Simulation summary

PBE0 run on monoclinic Zn5Mg3O8 in Pm, ordering with Pm symmetry, 42% of pairs unlike (remark: doubtful: it includes the strain energy of another functional's geometry) finished: energy relative to the Pm ordering with 46% unlike pairs = 0.577 meV/atom
HSE06 run on monoclinic In8P3As5 in Pm, ordering with Pm symmetry, 50% of pairs unlike (remark: doubtful: it includes the strain energy of another functional's geometry) finished: energy relative to the Pm ordering with 46% unlike pairs = -1.524 meV/atom
MACE-MPA-0 (machine-learned potential) run on Cd8Se3Te5 in Pm, Pm order with 50% unlike pairs finished: energy relative to the Pm ordering with 46% unlike pairs = -3.040 meV/atom
PET-OMAD-S (machine-learned potential) run on Mg2CdZnTe4 in Pm, Pm order with 62% unlike pairs finished: energy relative to the Pm ordering with 46% unlike pairs = 2.012 meV/atom